non-crystalline InGaZnO4, O atom (bonded to 1 In, 2 Ga and 1 Zn; 3.23 Å from the defect) at an O vacancy holding one H (charge +1; as H on metal; the missing O was bonded to 1 In, 1 Ga and 2 Zn; nearest metals Ga at 2.0 Å, Zn at 2.2 Å, Zn at 2.4 Å, In at 3.0 Å and Ga at 3.1 Å) by r2SCAN meta-GGA (remark: such values missed their lab check; a learned potential made the glass) => quadrupole coupling C_Q of ¹⁷O -2.60 MHz, field-gradient asymmetry η 0.33